DFT results

r²SCAN+SOC run on tetragonal Sr2CaBN3(110) (P4/mmm), film thickness 10.4 Å finished: electron affinity = 1.38 eV
optB88-vdW run on orthorhombic LaTaN2O(010) (Pmc21), film thickness 11.3 Å finished: electron affinity = 3.55 eV
GGA-PBEsol run on monoclinic Sr2ScNbO6(010) (P21/c), film thickness 8.5 Å finished: electron affinity = 3.08 eV
HISS run on orthorhombic BeZnS2(100) (Pna21), film thickness 12.4 Å finished: electron affinity = 2.46 eV